Calculated properties

WReSTe3 (space group P3m1) was studied in rev-vdW-DF2, where its formation energy equals -0.04 eV/atom. Within r2SCAN meta-GGA, monoclinic zinc metasilicate (space group Cm) (remark: doubtful: it includes the strain energy of another functional's geometry) is found to have a formation energy of -2.19 eV/atom. In experiments on ZnSiO3 (orthorhombic, Pbca), the formation enthalpy is -1232 kJ/mol. tetragonal Ru-Co-Ga compound RuCoGa$_{2}$ (space group P4/mmm) was studied in DFT-LDA, where its formation energy equals -0.34 eV/atom. rhombohedral manganese tin selenide MnSnSe$_{3}$ (space group R3) was studied in MACE-MPA-0 (machine-learned potential), where its formation energy equals -0.39 eV/atom. rhombohedral AgClInN (space group R3m) was studied in optB88-vdW, where its formation energy equals -0.24 eV/atom. Within GGA-PBE, tetragonal sodium lanthanum tungsten selenide NaLaW$_{2}$Se$_{8}$ (space group I-4) (remark: doubtful: it includes the strain energy of another functional's geometry) is found to have a formation energy of -0.61 eV/atom. Within WC, ScAg2Cd (space group Fm-3m) is found to have a formation energy of -0.29 eV/atom. trigonal tantalum niobium phosphide TaNb$_{2}$P$_{3}$ (space group P-3m1) was studied in LAK (remark: doubtful: it includes the strain energy of another functional's geometry), where its formation energy equals -0.54 eV/atom. hexagonal BrNbSb (space group P-6m2) was studied in rev-vdW-DF2, where its formation energy equals -0.41 eV/atom. trigonal Al$_{2}$AsGaP$_{2}$ (space group P3m1) was studied in MACE-MPA-0 (machine-learned potential), where its formation energy equals -0.52 eV/atom. Within DFT-LDA, orthorhombic I$_{2}$MgO$_{2}$Sn (space group Pmm2) is found to have a formation energy of -1.84 eV/atom. A 2D slab of germanium diselenide was studied in GGA-PBEsol, where its formation energy equals -0.13 eV/atom. AlB2-type CrB2 (space group P6/mmm) was studied in RPBE (remark: doubtful: it includes the strain energy of another functional's geometry), where its formation energy equals -0.30 eV/atom. As measured, it has a formation enthalpy of -130 kJ/mol, or -0.449 eV/atom (298 K). Ga2PI (space group P3m1) was studied in PET-OMat-S (machine-learned potential) (remark: doubtful: it includes the strain energy of another functional's geometry), where its formation energy equals -0.17 eV/atom. Within GGA-PBE, cubic GeO$_{3}$Sn (space group Pm-3m) is found to have a formation energy of -0.84 eV/atom. tetragonal lead tin sulfide Pb$_{3}$SnS$_{4}$ (space group P4/mmm) was studied in DFT-LDA, where its formation energy equals -0.58 eV/atom. Within r²SCAN+rVV10, trigonal Re₂SSeTe₂ (space group P3m1) is found to have a formation energy of 0.00 eV/atom. Within r²SCAN+rVV10, monoclinic CdOTe$_{2}$Zn$_{2}$ (space group Cm) (remark: doubtful: it includes the strain energy of another functional's geometry) is found to have a formation energy of -0.68 eV/atom. InAl2As2Sb (space group P3m1) was studied in GGA-PBE, where its formation energy equals -0.29 eV/atom. rhombohedral Sn-Bi compound SnBi (space group R-3m) was studied in GGA-PBE, where its formation energy equals 0.12 eV/atom. hexagonal Co$_{6}$GeSiTa (space group P-6) was studied in PW91, where its formation energy equals -0.13 eV/atom. Within GGA-PBEsol, PdPtNi6 (space group P4/mmm) is found to have a formation energy of -0.02 eV/atom. rhombohedral ordered Mg$_{0.8}$Hg$_{0.2}$O (space group R-3m) was studied in MACE-MPA-0 (machine-learned potential), where its formation energy equals -2.28 eV/atom. tetragonal ordered InAs$_{0.5}$Sb$_{0.5}$ (space group P-4m2) was studied in PBE+D3, where its formation energy equals -0.17 eV/atom.